Formula	Space group	Case	Theory	Minimum B–B nearest-neighbor distance [angstrom]	Minimum B–Si nearest-neighbor distance [angstrom]	Minimum B–Co nearest-neighbor distance [angstrom]	Minimum Si–Si nearest-neighbor distance [angstrom]	Minimum Si–Co nearest-neighbor distance [angstrom]	Minimum Co–Co nearest-neighbor distance [angstrom]
CoSi	P213, No. 198	randomly distributed substitutional B on Si sites, 3.1 per 100 lattice sites, i.e. 6% of the Si sublattice, ferromagnetic initialization	DFT-PBEsol	2.61	2.53	2.08	2.60	2.22	2.49